According to DFT (r2SCAN), PdAs (palladium arsenide) (P6_3/mmc, No. 194) has a plasma frequency of 6.80 eV, an rms electron group velocity at E_F of 8.50 ×10⁵ m/s, a product of resistivity and mean free path of 9.55 ×10⁻¹⁶ Ω m², a lowest plasma frequency ω_p of 6.40 eV, an ω_p,max of 7.53 eV and a best-axis ρλ of 8.13 ×10⁻¹⁶ Ω m².
At the r2SCAN+rVV10 level, Tl2SrUSe4 (thallium strontium uranium selenide) (P2/m, No. 10) shows an electron DOS effective mass of 2.3 m_e, an electron effective density of states (Nc) at 300 K of 9e+19 cm^-3, a separation between the lowest conduction band and the next one of the same spin of 0.18 eV, a hole effective mass m_p* of 2.1 m_e, an effective hole mass for density of states calculations of 3.2 m_e and a 300 K effective density of valence-band states N_V of 1.5e+20 cm^-3.
According to DFT (r2SCAN), NiAu2Zn5 (I4/mmm) has an unscreened Drude plasma energy of 7.29 eV, a smallest principal value of unscreened ħω_p of 5.90 eV, a lowest plasmon energy of 12.06 eV, a −ε′/ε″ (633 nm) of 0.39, a solar absorptance of an opaque sample of 28 % and a fraction of daylight transmitted by a 10-nm-thick film of 25 %.
According to r2SCAN+rVV10, Y6BTe5 (C2/m, No. 12) has an unscreened Drude plasma energy of 3.29 eV, a smallest principal value of unscreened ħω_p of 3.21 eV, a lowest plasmon energy of 15.76 eV, a solar absorptance of an opaque sample of 66 %, a fraction of daylight transmitted by a 10-nm-thick film of 60 % and a spectral width of the hyperbolic regime of 0.00 eV.
According to hybrid DFT (HSE06), CuAlTeS (I212121) has a computed minimum direct band gap of 1.77 eV, a computed E_g (with SOC) of 1.65 eV and a computed minimum direct band gap with spin-orbit coupling of 1.65 eV.
At the DFT (r2SCAN) level, ScAgAu3 intermetallic (Cm, No. 8) shows an imaginary part of the interband dielectric function at 3 eV of 12 and an imaginary part of the interband dielectric function at 5 eV of 7.4.
At the DFT (r2SCAN) level, BaMg3Au (P21/m) shows a product of resistivity and electron mean free path along the least favourable axis of 22.7 ×10⁻¹⁶ Ω m².
According to r2SCAN+U+rVV10, KAg2MoBr8 (potassium silver molybdenum bromide) (P-1, No. 2) has a magnetic moment per atom of 0.21 μ_B/atom.
According to r2SCAN+rVV10, TiMo2Te6 (titanium molybdenum telluride) (C2/m, No. 12) has a shortest Mo–Te distance of 2.68 Å and a shortest Ti–Te distance of 2.73 Å.
At the DFT (r2SCAN) level, NbGaAl2 intermetallic (I-4m2, No. 119) shows an average QTAIM atomic volume of Nb of 19.1 Å³, an average QTAIM atomic volume of Ga of 19.1 Å³ and an average QTAIM atomic volume of Al of 12.1 Å³.
According to r2SCAN+rVV10, Au2BiTe (R-3m) has a spectral width of the hyperbolic regime of 0.00 eV and an average imaginary part of the interband relative permittivity (800–2500 nm) of 57.
At the r2SCAN+U level, Ba4Bi3FeO12 (barium bismuth iron oxide) (Im-3m, No. 229) shows a saturation magnetisation μ_0M_s of 0.16 T and a spin polarization at E_F of -23 %.